Task: estimate the ωB97M-V//ωB97X-D3(BJ) result for the gas-phase dissociative ionization e⁻ + Hf(NMe2)3(OSiH3) → Hf(NMe2)3 + SiH3O⁺ (rearranged) + 2 e⁻ (remark: not checked against measurements).
Answer: thermodynamic threshold (T = 0 K) 12.35 eV

Task: estimate the rev-vdW-DF2 result for the reaction NiCp(NO)* → Ni(Cp)* + NO* on Ni/Si-terminated NiSi(111) precovered with 7.8 Ni per nm² (1.16 nm² cell) (remark: this method missed its lab check on clean surfaces' barriers; it binds differently on the clean surface).
Answer: transition-state destabilization relative to the clean surface, both energies referenced to the gas (positive = less stable) -0.32 eV

Task: estimate the HSE06 hybrid DFT result for a near-interface V_O–Cl complex for SiO$_2$ on Si$_{0.75}$Ge$_{0.25}$(001) pseudomorphically strained to Si (0.3 Å deep in Si$_{0.75}$Ge$_{0.25}$, measured from interface 1) (remark: one site in one model).
Answer: net spin moment, q = 0 1 μB, closest-neighbor bond length of the Cl atom, to Si, charge state 0 2.077 Å, IAO charge on the chlorine atom (q = 0) -0.23 e and largest atomic Hirshfeld spin population, on Si, charge state 0 0.45 μB

Q: What does HSE06-D3(BJ)//r2SCAN+rVV10 give for the reaction GaCl2* → GaCl* + Cl* (decomposition of an adsorbed fragment; the group's Cl moves to a surface Al atom that is three or more bonds from its site, and its Ga atom bonds to a surface N atom that is two bonds from its site) at two bonded surface atoms (Al-H and N-GaCl2) on otherwise clean AlN(10$\bar{1}$0) surface (periodic cell with a 1.23 nm² cross section) (remark: r2SCAN+rVV10 missed its lab check on barriers; the surface rearranged as it relaxed)?
A: The energy barrier from the path's initial state is 0.18 eV and the reverse activation barrier E$_a$,r is 0.01 eV.

Task: estimate the transition-state theory on r2SCAN+rVV10 result for the etch step (*N)2(*NH)Ge(NH2) + HF(g) + H2O(g) → (*N)2(*NH)GeF + H2O(g) + NH3(g) (HF replacing NH2, with H2O as the proton's relay; Ge in place of the reacting Si atom) on NH$_2$/NH-terminated β-Si$_3$N$_4$(0001) (6.0 NH$_2$/nm², 6.0 NH/nm²) (periodic slab with a lateral area of 1.50 nm²) (remark: this method missed its lab check on barriers).
Answer: log10 of the rate constant in s⁻¹ for reaction from the adsorbed state at 25 °C -4.4, log10 of the rate constant in s⁻¹ for reaction from the adsorbed state at 250 °C 3.0 and log10 of the rate constant in s⁻¹ for reaction from the adsorbed state at 600 °C 6.9

Q: What does r2SCAN+rVV10 give for the short-circuited TiN(111)/wz-Al$_{0.67}$Sc$_{0.33}$N(0001)/TiN(111) heterostructure with each electrode terminated by its Ti plane (8 cation planes thick, ordered alloy with zigzag chains of the rarer cation, rock-salt TiN strained to fit the film, abrupt single-domain model, with Sc in place of all the outermost cations at its top interface, polarized toward the top interface) (remark: not checked against measurements; the electrode is strained by up to 5.6%)?
A: The zero-field P$_z$ of the mid-film structure (layered hexagonal reference) is 109.6 μC/cm2, the electric displacement D at the film center is 112.2 μC/cm2 and the mid-film ε$_⊥$ (vs. bulk clamped to the film's in-plane lattice) is 0.5 %.

Q: What does r2SCAN meta-GGA give for an O atom (bonded to 3 Ga; 3.78 Å from the defect) at interstitial H (charge -1; as a hydroxyl; nearest metals Ga at 2.4 Å, In at 2.8 Å, Ga at 2.9 Å, Ga at 3.1 Å and Ga at 3.4 Å) in amorphous In-Ga mixed oxide with a molar In-to-Ga ratio of 1:2 (remark: not checked against measurements; a learned potential made the glass; metals trap two of the electrons, and in HSE06 such forms are almost never as stable as charge +1; without the cell's charged background, about 0.2 eV higher per unit of positive charge; with the core hole its sign may differ)?
A: The initial-state oxygen 1s core-electron binding energy minus its mean value in the film without defects is 0.84 eV and the initial-state O 1s core-level shift (CLS) from the same atom's binding energy in the pristine structure is 0.06 eV.

Task: estimate the binary-encounter-Bethe (BEB) theory on G0W0 levels//ωB97X-D3(BJ) result for gaseous Me-amd (name: the neutral radical of the N,N'-dimethylacetamidinato ligand) (remark: not checked against measurements).
Answer: rate coefficient for ionization by electron impact (Maxwell–Boltzmann distribution, k_BT_e = 2 eV) 3.4e-16 m³/s, rate coefficient for ionization by electron impact (Maxwell–Boltzmann distribution, k_BT_e = 3 eV) 2.8e-15 m³/s, rate coefficient for ionization by electron impact (Maxwell–Boltzmann distribution, k_BT_e = 5 eV) 1.9e-14 m³/s and rate coefficient for ionization by electron impact (Maxwell–Boltzmann distribution, k_BT_e = 10 eV) 1e-13 m³/s

Task: estimate the r2SCAN meta-GGA result for a tungsten atom occupying a tantalum lattice site in Ta$_4$N$_5$ in I4/m, tetragonal.
Answer: Bader charge on W 1.72 e, atomic magnetic moment of tungsten 0 μB, trace of the relaxation volume tensor -1.0 Å^3 and nearest W–N separation 2.08 Å

Q: What does r2SCAN+rVV10 give for an isolated Ru adatom on single-layer MoTe$_2$ (remark: this method missed its lab check on metal adatoms; the adatom is metastable, as it's lower once it enters or rearranges the surface)?
A: The E$_{ads}$ (vs. isolated atom, negative = bound) is -2.692 eV.

Task: estimate the HISS result for an O vacancy with added NH near the interface of Al2SiO5 on GaN(0001) (a-Al$_2$SiO$_5$/GaN(0001) Ga-face, interface 1, 0.8 Å into the a-Al$_2$SiO$_5$) (remark: one site in one model; a metastable level in HSE06; the same calculation in HSE06 missed its lab check).
Answer: thermodynamic charge transition level ε(+2/+1) referenced to the GaN valence band maximum 1.86 eV and thermodynamic charge transition level ε(+1/0) referenced to the GaN valence band maximum 1.13 eV

Q: What does HSE06-D3(BJ)//r2SCAN+rVV10 give for the reaction Si-O-H* + Sn(NMe2)4 → Si-O-Sn(NMe2)3* + HNMe2 (next cycle's ligand exchange; following O-H* + SiCl4 → O-SiCl3* + HCl and then O-SiCl3* + H2O → O-SiCl2(OH)* + HCl and then O-SiCl2(OH)* + H2O → O-SiCl(OH)2* + HCl and then O-SiCl(OH)2* + H2O → O-Si(OH)3* + HCl; the grafted Si is bonded to one O of the surface) on (101) face of α-cristobalite (SiO$_2$) bearing 4.9 single silanols (≡Si–OH) per square nanometre (periodic cell with a 1.63 nm² cross section)?
A: The calculated band gap of the thin slab before the reaction step (surface states included) is 7.65 eV, the position of the slab's highest filled level on the vacuum scale prior to the reaction step is -8.90 eV, the vacuum-referenced LUMO level of the slab prior to the reaction is -1.25 eV, the calculated thin-slab band gap with surface states for the activated complex is 4.54 eV, the calculated band gap of the thin slab after the reaction step (surface states included, any gas-phase product removed) is 4.64 eV and the highest occupied level of the slab relative to the vacuum level after the reaction and removal of any gaseous product is -5.96 eV.

Q: What does HSE06 on r2SCAN geometries give for an O atom (bonded to 1 Ga and 3 Zn; 3.01 Å from the defect) at an O vacancy (charge +2; the missing O was bonded to 2 Ga and 2 Zn; nearest metals Ga at 1.8 Å, Ga at 2.0 Å, Zn at 2.1 Å, Zn at 2.6 Å and Zn at 3.4 Å) in amorphous Ga-Zn mixed oxide with a molar Ga-to-Zn ratio of 1:1 (remark: such values missed their lab check; a learned potential made the glass)?
A: The ¹⁷O quadrupolar coupling constant C_Q is 2.94 MHz.

Q: What does HSE06 hybrid DFT give for a nitrogen atom occupying an oxygen lattice site neighboring a nitrogen atom occupying an oxygen lattice site in rutile GeO$_2$ in P4$_2$/mnm, tetragonal (charge 0, spin 1, about C2h symmetry, nucleus: Ge with 5 O at 1.86 to 1.92 Å and 1 N at 1.91 Å, 1.91 Å from the atom with the most spin, mean of 4 alike) (remark: the isotropic part lacks core polarization)?
A: The ⁷³Ge Fermi contact hyperfine interaction is 9.69 MHz and the anisotropic ⁷³Ge hyperfine coupling constant b (A∥ = a + 2b) is 0.24 MHz.

Task: estimate the HISS result for O_i near the a-HfO$_2$/a-InGa$_3$Zn$_2$O$_8$ interface (in a-HfO$_2$ 2.5 Å from interface 1, nearest neighbours 2 Hf + 1 O when q = +2, 3 Hf + 1 Zn when q = -2) (remark: one site in one model; the defect moves or rebonds away from this site; its depth differs with its charge; the same calculation in HSE06 missed its lab check).
Answer: +2/0 CTL referenced to the VBM of amorphous InGa$_3$Zn$_2$O$_8$ 1.74 eV

Task: estimate the r2SCAN meta-GGA result for an O atom (bonded to 1 Ga and 2 Zn; 3.67 Å from the defect) at an O vacancy holding one H (charge -1; as H on metal; the missing O was bonded to 2 Ga and 2 Zn; nearest metals Zn at 1.8 Å, Zn at 2.2 Å, Ga at 2.7 Å, Ga at 3.1 Å and Ga at 3.4 Å) in amorphous In-Ga-Zn-O (In:Ga:Zn = 1:3:6) (remark: not checked against measurements; a learned potential made the glass; it may ionize in a larger cell; metals trap two of the electrons, and in HSE06 such forms are almost never as stable as charge +1; without the cell's charged background, about 0.2 eV higher per unit of positive charge; with the core hole its sign may differ).
Answer: initial-state oxygen 1s core-electron binding energy minus its mean value in the film without defects -0.63 eV and initial-state O 1s core-level shift (CLS) from the same atom's binding energy in the pristine structure -0.10 eV